compound & case & functional & remark & desorption energy of the etch product [eV] \\
\hline
amorphous Al2O3 with 7.2 F per nm² & reaction Al(C2H5)3* → Al vacancy + Al(C2H5)3(g) at a top Al atom (originally bonded to 2 O and 2 F), 1.11 nm² cell & HSE06-D3(BJ)//r2SCAN+rVV10 & not checked against measurements; a state may be metastable; one patch of a glass that a learned potential made; the surface is metastable, as it has a lower form & 1.63 \\
CuCl2 (001) surface & reaction Cu* + 2 Cl* → Cu vacancy + CuCl2(g) at a top Cu atom (originally bonded to 4 Cl), 1.67 nm² supercell & HSE06-D3(BJ)//r2SCAN+rVV10 & not checked against measurements; a lower magnetic state may exist; its electronic state is in doubt & 3.71 \\